First-principles data

Within r²SCAN with semicore states, an O atom (bonded to 3 In at 2.14 to 2.18 Å) in In2O3 with an amorphous structure (non-defective cell, melt-quench realization 1) (remark: such values missed their lab check; a learned potential made the glass) is found to have a ¹⁷O quadrupole coupling C_Q (eQV_zz/h) of 4.64 MHz. A vacancy on the O sublattice (VO) in m-zirconium(IV) oxide (charge +1, spin 1/2, on the O site with 3 Zr at a mean 2.09 Å, about C1 symmetry, nucleus: Zr with 6 O at 2.04 to 2.26 Å, with the most spin) was studied in DFT-HSE06 (remark: not checked against measurements), where its ⁹¹Zr quadrupole coupling constant CQ equals -53.9 MHz and its asymmetry parameter η equals 0.51. Within DFT-HSE06, an N dangling bond (backed by three Ga) with added H near the interface of Si3N4 on the polar faces of Al0.25Ga0.75N (1.0 Å into the Al0.25Ga0.75N from interface 2, the N face, (000-1), of Al0.25Ga0.75N against Si3N4) (remark: one site in one model; a lower structure may be missing; not checked against measurements) is found to have a binding energy (positive if bound) relative to interstitial H 5.8 Å into the Al0.25Ga0.75N (Fermi level at the VBM of Al0.25Ga0.75N) of 0.7 eV, a binding energy (positive if bound) relative to interstitial H 5.8 Å into the Al0.25Ga0.75N (Fermi level at mid-gap of Al0.25Ga0.75N) of 2.29 eV and a binding energy (positive if bound) relative to interstitial H 5.8 Å into the Al0.25Ga0.75N (Fermi level at the CBM of Al0.25Ga0.75N) of 1.36 eV. Rh(CH3)Cl2* on Rh(111) was studied in rev-vdW-DF2 (remark: this method missed its lab check), where its reaction energy to form it from solid rhodium and gaseous CH4, HCl and H2 equals -0.74 eV. Within DFT-HSE06, N on O's site in amorphous InGaZnO4 of low density (5.53 g/cm³) (at an O site originally bonded to Zn at 1.82 Å, Ga at 1.90 Å, In at 2.21 Å, In at 2.49 Å) (remark: a learned potential made the glass; not checked against measurements, and a related check on crystals missed; one site in one model) is found to have an energy of the oxygen vacancy filling reaction with half a molecule of N2 (defect charge 0 unfilled and -1 filled, Fermi level at the conduction band minimum, negative if favoured) of -0.32 eV and an energy of the oxygen vacancy filling reaction with half a molecule of N2 (defect charge +2 unfilled and -1 filled, Fermi level at the conduction band minimum, negative if favoured) of -0.73 eV. Within HISS, interstitial H next to interstitial H in monoclinic HfO2 (P21/c) (net spin 0 μB at charge 0 and 1 μB at charge -1) (remark: one charge is never the lowest (negative U); one vibration describes it poorly; the host also self-traps holes; such values missed their lab check) is found to have a 0 K emission peak width (FWHM) for capture of a VBM hole by the -1 charge state of 0.73 eV. Within DFT-r2SCAN, a Ga atom (bonded to 4 O; 2.89 Å from the defect) at interstitial H (charge -1; as H on metal; nearest metals Ga at 1.6 Å, Zn at 1.8 Å, Ga at 2.9 Å, Ga at 3.2 Å and Zn at 3.2 Å) in a-GaZnO (Ga:Zn = 2:1) (remark: such values missed their lab check; a learned potential made the glass; usually not the lowest form at this charge; includes a lasting rearrangement of the glass) is found to have a C_Q (e²qQ/h) of ⁷¹Ga of -26.9 MHz and an electric field gradient asymmetry parameter of 0.14. Within r²SCAN+rVV10//rev-vdW-DF2, *AlH3F → *AlH2F + *H on the Al/Ir-terminated IrAl(110) facet (remark: this method puts whole depositions too far uphill; a bond is so stretched that an adsorbate may be little more than its pieces) is found to have a reaction energy for separately adsorbed reactants and products of -0.54 eV. near-interfacial oxygen vacancy in the Si4O5N2/Si(001) system (4.3 Å from interface 1 on the amorphous Si4O5N2 side, bonded to 2 Si atoms, EF at the valence-band top of Si, relative to molecular O2) was studied in HISS (remark: one site in one model; not checked against measurements), where its defect formation energy in charge state +2 equals 7.91 eV, its defect formation energy in charge state +1 equals 7.96 eV and its defect formation energy in charge state 0 equals 5.92 eV. cation–anion codoped Pca2₁ HfO2 (Nb on 12.5% of cation sites, N on 6.25% of anion sites) (fully relaxed, one Hf28Nb4O60N4 special quasirandom structure (SQS), single-domain, x_1 along the long axis and x_3 along P, with P referenced to fluorite) was studied in r²SCAN+rVV10 (remark: not checked against measurements), where its C11 equals 406 GPa, its C22 equals 422 GPa, its C33 equals 418 GPa, its C23 equals 139 GPa, its C13 equals 118 GPa and its C12 equals 152 GPa. the elementary step SiH3SiH2SiH2* + * → SiH3SiH2* + SiH2* on Si-terminated TaSi2(10-12) was studied in rev-vdW-DF2 (remark: not checked against measurements), where its reaction energy for separately adsorbed reactants and products equals -0.62 eV. the removal of one chlorine atom from an isolated OsO2Cl2 molecule to leave OsO2Cl was studied in PBE0-D3(BJ)//ωB97X-D3(BJ) (remark: not checked against measurements), where its BDE(0 K) equals 2.55 eV.